At the TPSS level, Ag4CuAu3Sb4 in I-42m (remark: doubtful: it includes the strain energy of another functional's geometry) shows an AgCuSb–AgAuSb mixing energy (P4/nmm endmembers as reference) of 5.623 meV atom⁻¹.